aqueous Nb-O scission with HCl as the etching species (NbO(OH)2-ONbO(OH)2 cluster for Nb2O5) (3 extra explicit H2O, [preassociated etchant] = 1 M, via initial coordination of the entering group to the metal) was studied in ωB97M-V/SMD//B3LYP-D4 (remark: this method missed its lab check; the metal has fewer neighbors than in many solids, so may react far more easily than its film; the metal may hold too few waters; ωB97M-V's barriers on metals are below measured ones; forms with a further bridge, which can be much lower, were left out), where its gas-phase electronic energy component of the Gibbs free energy of activation at 25 °C equals -15.9 kJ/mol, its implicit-solvent correction to the activation free energy at 25 °C equals 81.2 kJ/mol, its ΔZPE‡ at 25 °C equals -6.8 kJ/mol, its ΔH_therm contribution to ΔG‡(25 °C) equals -2.4 kJ/mol and its ΔG‡ − ΔH‡ at 25 °C (entropic term, −TΔS‡) equals 2.8 kJ/mol.
the aqueous oxidation of the Ge-Ge bond of GeH3-GeH3 (a cluster model of germanium) by HO2⁻ (3 further explicit waters, etchant at 1 mol/L, one-step oxidation) was studied in ωB97M-V/SMD//B3LYP-D4 (remark: this method missed its lab check; probably too high, as this functional overestimates saddles with a long O-O bond; ωB97M-V's barriers for Ge and SiGe are far above those from measured etch rates), where its gas-phase electronic energy component of the Gibbs free energy of activation at 25 °C equals 4.0 kJ/mol, its implicit-solvent correction to the activation free energy at 25 °C equals 67.6 kJ/mol, its ΔZPE‡ at 25 °C equals 3.0 kJ/mol, its ΔH_therm contribution to ΔG‡(25 °C) equals 1.4 kJ/mol and its ΔG‡ − ΔH‡ at 25 °C (entropic term, −TΔS‡) equals 46.6 kJ/mol.
Within ωB97M-V/SMD//B3LYP-D4, Si–Si bond rupture in aqueous medium with NH2O⁻ as the etching species (silicon represented by the cluster SiH2(SiH3)–SiH3) (3 extra explicit H2O, [etchant] = 1 M, associative pathway) (remark: this method missed its lab check) is found to have a gas-phase electronic energy component of the Gibbs free energy of activation at 25 °C of -33.9 kJ/mol, an implicit-solvent correction to the activation free energy at 25 °C of 55.4 kJ/mol, a ΔZPE‡ at 25 °C of -8.2 kJ/mol, a ΔH_therm contribution to ΔG‡(25 °C) of 2.0 kJ/mol and a ΔG‡ − ΔH‡ at 25 °C (entropic term, −TΔS‡) of 47.3 kJ/mol.
the aqueous cleavage of the Si-O bond of Si(OH)3-OSi(OH)3 (a cluster model of SiO2) by HF2⁻ (1 further explicit water, etchant at 1 mol/L, associative path) was studied in ωB97M-V/SMD//B3LYP-D4 (remark: this method missed its lab check; with so few waters the separated reactants lie too high, so the etchant seems too reactive), where its gas-phase electronic energy component of the Gibbs free energy of activation at 25 °C equals 37.5 kJ/mol, its implicit-solvent correction to the activation free energy at 25 °C equals -2.1 kJ/mol, its ΔZPE‡ at 25 °C equals -1.1 kJ/mol, its ΔH_therm contribution to ΔG‡(25 °C) equals -2.2 kJ/mol and its ΔG‡ − ΔH‡ at 25 °C (entropic term, −TΔS‡) equals 5.0 kJ/mol.
Within ωB97M-V/SMD//B3LYP-D4, the aqueous cleavage of the Si-N bond of Si(NH2)(OH)2-NHSiH3 (a cluster model of silicon nitride) by water (helped by H3PO4) (3 further explicit waters, etchant at 1 mol/L, associative path) (remark: this method missed its lab check; probably overstates the barrier, as another protonated group would leave first; ωB97M-V's Si-N barriers are far below those from measured etch rates) is found to have a gas-phase electronic energy component of the Gibbs free energy of activation at 25 °C of 60.7 kJ/mol, an implicit-solvent correction to the activation free energy at 25 °C of -2.3 kJ/mol, a ΔZPE‡ at 25 °C of -11.3 kJ/mol, a ΔH_therm contribution to ΔG‡(25 °C) of 0.5 kJ/mol and a ΔG‡ − ΔH‡ at 25 °C (entropic term, −TΔS‡) of -2.5 kJ/mol.
aqueous germanium–germanium bond oxidation in the Ge(GeH3)2(OH)–GeH3 cluster model of Ge with HO2⁻ as the oxidant (etchant conc. 1 M, single-step oxidation, 3 added explicit H₂O) was studied in ωB97M-V/SMD//B3LYP-D4 (remark: this method missed its lab check; ωB97M-V's barriers for Ge and SiGe are far above those from measured etch rates), where its gas-phase electronic energy component of the Gibbs free energy of activation at 25 °C equals -71.6 kJ/mol, its implicit-solvent correction to the activation free energy at 25 °C equals 95.2 kJ/mol, its ΔZPE‡ at 25 °C equals 3.0 kJ/mol, its ΔH_therm contribution to ΔG‡(25 °C) equals 1.6 kJ/mol and its ΔG‡ − ΔH‡ at 25 °C (entropic term, −TΔS‡) equals 52.0 kJ/mol.
the aqueous cleavage of the Hf-O bond of Hf(OH)2F-OHf(OH)3 (a cluster model of HfO2) by H3PO4 (3 further explicit waters, etchant at 1 mol/L, a path on which the metal first binds the new group) was studied in ωB97M-V/SMD//B3LYP-D4 (remark: this method missed its lab check; the metal has fewer neighbors than in many solids, so may react far more easily than its film; the metal may hold too few waters; ωB97M-V's barriers on metals are below measured ones; forms with a further bridge, which can be much lower, were left out), where its gas-phase electronic energy component of the Gibbs free energy of activation at 25 °C equals 99.7 kJ/mol, its implicit-solvent correction to the activation free energy at 25 °C equals -26.4 kJ/mol, its ΔZPE‡ at 25 °C equals 1.5 kJ/mol, its ΔH_therm contribution to ΔG‡(25 °C) equals 0.9 kJ/mol and its ΔG‡ − ΔH‡ at 25 °C (entropic term, −TΔS‡) equals -2.6 kJ/mol.
Within ωB97M-V/SMD//B3LYP-D4, the aqueous cleavage of the Si-N bond of Si(NH2)3-NH2 (a cluster model of silicon nitride) by H3PO4 (3 further explicit waters, etchant at 1 mol/L, associative path) (remark: this method missed its lab check; ωB97M-V's Si-N barriers are far below those from measured etch rates) is found to have a gas-phase electronic energy component of the Gibbs free energy of activation at 25 °C of 110.5 kJ/mol, an implicit-solvent correction to the activation free energy at 25 °C of -75.1 kJ/mol, a ΔZPE‡ at 25 °C of 4.2 kJ/mol, a ΔH_therm contribution to ΔG‡(25 °C) of -1.8 kJ/mol and a ΔG‡ − ΔH‡ at 25 °C (entropic term, −TΔS‡) of 3.4 kJ/mol.
Within ωB97M-V/SMD//B3LYP-D4, neutral aqueous hydrolysis of SiF3–OSiH3 (a cluster mimicking SiO2) at the Si–O bond (associative mechanism, in pure water, 3 extra water molecules treated explicitly) (remark: this method missed its lab check) is found to have a gas-phase electronic energy component of the Gibbs free energy of activation at 25 °C of 6.2 kJ/mol, an implicit-solvent correction to the activation free energy at 25 °C of -18.3 kJ/mol, a ΔZPE‡ at 25 °C of 0.3 kJ/mol, a ΔH_therm contribution to ΔG‡(25 °C) of 2.4 kJ/mol and a ΔG‡ − ΔH‡ at 25 °C (entropic term, −TΔS‡) of 37.5 kJ/mol.
Within ωB97M-V/SMD//B3LYP-D4, the aqueous cleavage of the Si-O bond of Si(CH2NH2)(OH)2-OSiH3 (a cluster model of a low-k film or a silane's monolayer) by acid hydrolysis with H3O⁺ (3 extra explicit H2O, [etchant] = 1 M, associative pathway) (remark: this method missed its lab check) is found to have a gas-phase electronic energy component of the Gibbs free energy of activation at 25 °C of 106.5 kJ/mol, an implicit-solvent correction to the activation free energy at 25 °C of -47.9 kJ/mol, a ΔZPE‡ at 25 °C of 3.4 kJ/mol, a ΔH_therm contribution to ΔG‡(25 °C) of -5.1 kJ/mol and a ΔG‡ − ΔH‡ at 25 °C (entropic term, −TΔS‡) of 12.6 kJ/mol.
Within ωB97M-V/SMD//B3LYP-D4, Si-N bond scission by aqueous H3PO4 in Si(NHSiH3)2(NH2)-NHSiH3 (a model cluster for Si3N4) (3 extra explicit H2O, [etchant] = 1 M, associative pathway) (remark: this method missed its lab check; ωB97M-V's Si-N barriers are far below those from measured etch rates) is found to have a gas-phase electronic energy component of the Gibbs free energy of activation at 25 °C of 55.4 kJ/mol, an implicit-solvent correction to the activation free energy at 25 °C of -44.1 kJ/mol, a ΔZPE‡ at 25 °C of 8.4 kJ/mol, a ΔH_therm contribution to ΔG‡(25 °C) of -6.0 kJ/mol and a ΔG‡ − ΔH‡ at 25 °C (entropic term, −TΔS‡) of 16.2 kJ/mol.
the aqueous cleavage of the Si-O bond of Si(OSiH3)(OH)2-OSiH3 (a cluster model of SiO2) by HF (4 further explicit waters, etchant at 1 mol/L, associative path) was studied in ωB97M-V/SMD//B3LYP-D4 (remark: this method missed its lab check), where its gas-phase electronic energy component of the Gibbs free energy of activation at 25 °C equals -20.2 kJ/mol, its implicit-solvent correction to the activation free energy at 25 °C equals -1.0 kJ/mol, its ΔZPE‡ at 25 °C equals 16.7 kJ/mol, its ΔH_therm contribution to ΔG‡(25 °C) equals -5.7 kJ/mol and its ΔG‡ − ΔH‡ at 25 °C (entropic term, −TΔS‡) equals 69.7 kJ/mol.
Within ωB97M-V/SMD//B3LYP-D4, the aqueous cleavage of the In-N bond of In(OH)F(H2O)-NHIn(OH)2(H2O) (a cluster model of InN) by HF2⁻ (3 further explicit waters, etchant at 1 mol/L, a path on which the metal first binds the new group) (remark: this method missed its lab check; the metal has fewer neighbors than in many solids, so may react far more easily than its film; the metal may hold too few waters; ωB97M-V's barriers on metals are below measured ones; forms with a further bridge, which can be much lower, were left out) is found to have a gas-phase electronic energy component of the Gibbs free energy of activation at 25 °C of 82.4 kJ/mol, an implicit-solvent correction to the activation free energy at 25 °C of -8.7 kJ/mol, a ΔZPE‡ at 25 °C of -3.1 kJ/mol, a ΔH_therm contribution to ΔG‡(25 °C) of -1.0 kJ/mol and a ΔG‡ − ΔH‡ at 25 °C (entropic term, −TΔS‡) of 1.7 kJ/mol.
Within ωB97M-V/SMD//B3LYP-D4, the reaction of SiH2(NH2)-NHSiH3 (H-rich nitride or polysilazane model cluster) with OH⁻ in water to break the Si–N bond (3 extra explicit H2O, [etchant] = 1 M, associative pathway) (remark: this method missed its lab check; ωB97M-V's Si-N barriers are far below those from measured etch rates) is found to have a gas-phase electronic energy component of the Gibbs free energy of activation at 25 °C of -61.6 kJ/mol, an implicit-solvent correction to the activation free energy at 25 °C of 41.5 kJ/mol, a ΔZPE‡ at 25 °C of 10.6 kJ/mol, a ΔH_therm contribution to ΔG‡(25 °C) of -5.8 kJ/mol and a ΔG‡ − ΔH‡ at 25 °C (entropic term, −TΔS‡) of 64.8 kJ/mol.
Within ωB97M-V/SMD//B3LYP-D4, aqueous-phase oxidative attack of H2O2 on the Ge–Ge bond of a Ge(GeH3)3-GeH3 cluster representing germanium (etchant conc. 1 M, single-step oxidation, 3 added explicit H₂O) (remark: this method missed its lab check; B3LYP-D4 and ωB97M-V disagree, so the saddle may be misplaced; probably too high, as this functional overestimates saddles with a long O-O bond; ωB97M-V's barriers for Ge and SiGe are far above those from measured etch rates) is found to have a gas-phase electronic energy component of the Gibbs free energy of activation at 25 °C of 77.0 kJ/mol, an implicit-solvent correction to the activation free energy at 25 °C of 50.2 kJ/mol, a ΔZPE‡ at 25 °C of -1.4 kJ/mol, a ΔH_therm contribution to ΔG‡(25 °C) of 0.7 kJ/mol and a ΔG‡ − ΔH‡ at 25 °C (entropic term, −TΔS‡) of 53.7 kJ/mol.
Within ωB97M-V/SMD//B3LYP-D4, the wet-etch step in which aqueous HF2⁻ breaks the Ge-Si bond of the SiGe cluster model GeH(OH)2-SiH3 (with 3 extra water molecules treated explicitly, 1 mol L⁻¹ etchant, direct pathway involving no adduct) (remark: this method missed its lab check; ωB97M-V's barriers for Ge and SiGe are far above those from measured etch rates) is found to have a gas-phase electronic energy component of the Gibbs free energy of activation at 25 °C of -5.3 kJ/mol, an implicit-solvent correction to the activation free energy at 25 °C of 86.9 kJ/mol, a ΔZPE‡ at 25 °C of 7.8 kJ/mol, a ΔH_therm contribution to ΔG‡(25 °C) of -1.3 kJ/mol and a ΔG‡ − ΔH‡ at 25 °C (entropic term, −TΔS‡) of 53.5 kJ/mol.
the aqueous cleavage of the Si-Si bond of Si(SiH3)(OH)2-SiH3 (a cluster model of silicon) by two HF (3 further explicit waters, etchant at 1 mol/L, its parts already together, associative path) was studied in ωB97M-V/SMD//B3LYP-D4 (remark: this method missed its lab check), where its gas-phase electronic energy component of the Gibbs free energy of activation at 25 °C equals 25.8 kJ/mol, its implicit-solvent correction to the activation free energy at 25 °C equals -9.8 kJ/mol, its ΔZPE‡ at 25 °C equals 5.2 kJ/mol, its ΔH_therm contribution to ΔG‡(25 °C) equals -1.6 kJ/mol and its ΔG‡ − ΔH‡ at 25 °C (entropic term, −TΔS‡) equals 55.0 kJ/mol.
Within ωB97M-V/SMD//B3LYP-D4, the aqueous cleavage of the Hf-O bond of Hf(OH)3-OY(OH)2(H2O) (a cluster model of doped or mixed HfO2) by HF with H3O⁺ (3 extra explicit H2O, [preassociated etchant] = 1 M, via initial coordination of the entering group to the metal) (remark: this method missed its lab check; the metal has fewer neighbors than in many solids, so may react far more easily than its film; the metal may hold too few waters; ωB97M-V's barriers on metals are below measured ones; forms with a further bridge, which can be much lower, were left out) is found to have a gas-phase electronic energy component of the Gibbs free energy of activation at 25 °C of 88.3 kJ/mol, an implicit-solvent correction to the activation free energy at 25 °C of -29.6 kJ/mol, a ΔZPE‡ at 25 °C of -11.8 kJ/mol, a ΔH_therm contribution to ΔG‡(25 °C) of -3.6 kJ/mol and a ΔG‡ − ΔH‡ at 25 °C (entropic term, −TΔS‡) of 6.0 kJ/mol.
Within ωB97M-V/SMD//B3LYP-D4, the reaction of HF2⁻(aq) with the low-k SiOCH model cluster Si(CH3)2(OH)-OH that cleaves the Si–O bond (3 extra explicit H2O, [etchant] = 1 M, associative pathway) (remark: this method missed its lab check) is found to have a gas-phase electronic energy component of the Gibbs free energy of activation at 25 °C of -40.4 kJ/mol, an implicit-solvent correction to the activation free energy at 25 °C of 49.4 kJ/mol, a ΔZPE‡ at 25 °C of 7.4 kJ/mol, a ΔH_therm contribution to ΔG‡(25 °C) of 3.3 kJ/mol and a ΔG‡ − ΔH‡ at 25 °C (entropic term, −TΔS‡) of 42.7 kJ/mol.
Within ωB97M-V/SMD//B3LYP-D4, the aqueous cleavage of the Si-O bond of Si(OH)-O at a corner of the prism Si6O9, on the edge between its two triangles, whose other corners bear H (a cluster model of SiO2) by acid hydrolysis with H3O⁺ (3 further explicit waters, etchant at 1 mol/L, associative path) (remark: this method missed its lab check; probably too high, as the hydronium must stay beside the bond) is found to have a gas-phase electronic energy component of the Gibbs free energy of activation at 25 °C of 16.7 kJ/mol, an implicit-solvent correction to the activation free energy at 25 °C of 27.7 kJ/mol, a ΔZPE‡ at 25 °C of 0.1 kJ/mol, a ΔH_therm contribution to ΔG‡(25 °C) of -0.3 kJ/mol and a ΔG‡ − ΔH‡ at 25 °C (entropic term, −TΔS‡) of 54.8 kJ/mol.
the aqueous cleavage of the Ge-O bond of Ge(OH)3-OH by F⁻ (3 further explicit waters, etchant at 1 mol/L, associative path) was studied in ωB97M-V/SMD//B3LYP-D4 (remark: this method missed its lab check), where its gas-phase electronic energy component of the Gibbs free energy of activation at 25 °C equals -64.6 kJ/mol, its implicit-solvent correction to the activation free energy at 25 °C equals 68.3 kJ/mol, its ΔZPE‡ at 25 °C equals 4.4 kJ/mol, its ΔH_therm contribution to ΔG‡(25 °C) equals -7.2 kJ/mol and its ΔG‡ − ΔH‡ at 25 °C (entropic term, −TΔS‡) equals 68.6 kJ/mol.
Within ωB97M-V/SMD//B3LYP-D4, aqueous Ti-O scission with HCl as the etching species (TiF3-OTi(OH)3 cluster for TiO2) (3 extra explicit H2O, [preassociated etchant] = 1 M, via initial coordination of the entering group to the metal) (remark: this method missed its lab check; the metal has fewer neighbors than in many solids, so may react far more easily than its film; the metal may hold too few waters; ωB97M-V's barriers on metals are below measured ones; forms with a further bridge, which can be much lower, were left out) is found to have a gas-phase electronic energy component of the Gibbs free energy of activation at 25 °C of 67.2 kJ/mol, an implicit-solvent correction to the activation free energy at 25 °C of 8.7 kJ/mol, a ΔZPE‡ at 25 °C of -12.2 kJ/mol, a ΔH_therm contribution to ΔG‡(25 °C) of 2.6 kJ/mol and a ΔG‡ − ΔH‡ at 25 °C (entropic term, −TΔS‡) of -9.0 kJ/mol.
Within ωB97M-V/SMD//B3LYP-D4, the aqueous cleavage of the Si-O bond of SiF3-OSiH3 (a cluster model of SiO2) by water (helped by H3PO4) (3 further explicit waters, etchant at 1 mol/L, associative path) (remark: this method missed its lab check) is found to have a gas-phase electronic energy component of the Gibbs free energy of activation at 25 °C of -43.6 kJ/mol, an implicit-solvent correction to the activation free energy at 25 °C of 28.5 kJ/mol, a ΔZPE‡ at 25 °C of 4.6 kJ/mol, a ΔH_therm contribution to ΔG‡(25 °C) of -1.7 kJ/mol and a ΔG‡ − ΔH‡ at 25 °C (entropic term, −TΔS‡) of 58.9 kJ/mol.
Within ωB97M-V/SMD//B3LYP-D4, Si–O bond cleavage in Si(OH)3-OAl(OH)2(H2O) (aluminum silicate cluster model) by OH⁻ in aqueous solution (3 extra explicit H2O, [etchant] = 1 M, associative pathway) (remark: this method missed its lab check; the metal has fewer neighbors than in many solids, so may react far more easily than its film; the metal may hold too few waters; forms with a further bridge, which can be much lower, were left out) is found to have a gas-phase electronic energy component of the Gibbs free energy of activation at 25 °C of 116.7 kJ/mol, an implicit-solvent correction to the activation free energy at 25 °C of -4.2 kJ/mol, a ΔZPE‡ at 25 °C of -5.3 kJ/mol, a ΔH_therm contribution to ΔG‡(25 °C) of -4.6 kJ/mol and a ΔG‡ − ΔH‡ at 25 °C (entropic term, −TΔS‡) of 10.4 kJ/mol.